r2SCAN+rVV10 gives NdIn4Te5 (space group R-3m) (remark: 4f moments left out) a net moment of 0.0 μB/atom.
hybrid DFT (HSE06) predicts that RbHg2F3 (space group P4/mmm) has a net moment of 0.0 μB/atom.
DFT (r2SCAN) gives ScNiAs (space group P6_3/mmc) a net moment of 0.0 μB/atom.
DFT (r2SCAN) predicts that TlGaF4 (space group P4/mbm) has a net moment of 0.0 μB/atom.